[HISS] H interstitial near the interface of noncrystalline SiO₂ on noncrystalline InGaZnO₄ (model 2), on the a-SiO₂ side, 0.9 Å from interface 2, bonds: 1 O at charge +1, 1 Zn at charge -1 (remark: one site in one model; one charge is only metastable; its depth differs with its charge; the same calculation in HSE06 missed its lab check): E(+1/0) − EV, with EV of amorphous InGaZnO₄ = 5.88 eV, E(+1/-1) − EV, with EV of amorphous InGaZnO₄ = 4.00 eV
[TASK] an O vacancy near the interface of amorphous HfO2 on amorphous InGaZnO4, 6.3 Å into the amorphous InGaZnO4 from interface 1 (remark: one site in one model; a metastable level in HSE06; the glass itself may hold the carrier; includes a wider rearrangement of the stack; the same calculation in HSE06 missed its lab check): E(+1/0) − EV, with EV of amorphous InGaZnO₄ = 0.93 eV
[HSE] C on O's site near the interface of amorphous Al2O3 on amorphous InGaZnO4, 1.2 Å into the amorphous InGaZnO4 from interface 1 (remark: one site in one model; one charge is only metastable; includes a wider rearrangement of the stack; this method missed its lab check): E(+4/+3) − EV, with EV of amorphous InGaZnO₄ = 4.16 eV